hybrid DFT (HSE06) gives Ca on Ga's site next to Mg on Ga's site in wurtzite GaN (P63mc) (charge -1, spin 1/2, about Cs symmetry, nucleus: Ga with 4 N at 1.93 to 1.94 Å, 1.93 Å from the atom with the most spin, mean of 2 alike) (remark: the isotropic part lacks core polarization) an A_iso(⁶⁹Ga) of -101 MHz and a b(⁶⁹Ga) (axial hf term, A∥ = a + 2b) of 0.95 MHz.